Computed values

When Ir(s) formation from IrF6(g) and 3 HCOOH(g) with 3 CO2(g) and 6 HF(g) as by-products is calculated with ωB97M(2) with measured sublimation enthalpies (remark: the same calculation in ωB97M-V missed its lab check), the ΔrH(298 K) is -7.50 eV.